r²SCAN run on InGaZnO4 (amorphous, low density, 4.75 g/cm³), O atom (bonded to 2 In and 1 Ga; 2.81 Å from the defect) at an O vacancy (charge +2; the missing O was bonded to 1 In and 2 Ga; nearest metals Ga at 1.9 Å, Ga at 2.0 Å, In at 2.4 Å, Ga at 3.3 Å and Ga at 3.5 Å) (remark: not checked against measurements; a learned potential made the glass; without the cell's charged background, about 0.2 eV higher per unit of positive charge; with the core hole its sign may differ) finished: O 1s binding energy shift without final-state effects, relative to the O average in the defect-free film = 0.35 eV, initial-state O 1s core-level shift (CLS) from the same atom's binding energy in the pristine structure = 0.49 eV